Calculated properties

At the r2SCAN + transition-state theory level, an H interstitial in amorphous In-Ga-Sn-Zn-O with atomic ratio In:Ga:Sn:Zn = 2:1:1:2 (average over sites) (remark: a learned potential made the glass; not checked against measurements) shows a log10 proton hopping rate [s⁻¹], lowest-Ea jump to a neighboring O, charge +1, 100 °C of 4.7, a log10 proton hopping rate [s⁻¹], lowest-Ea jump to a neighboring O, charge +1, 250 °C of 7.1 and a log10 proton hopping rate [s⁻¹], lowest-Ea jump to a neighboring O, charge +1, 400 °C of 8.5.